DFT results

Q: What does optB88-vdW give for K$_{2}$TlAsCl$_{6}$ (R3)?
A: The harmonic mean of the directional hole effective masses is 0.429 m_0.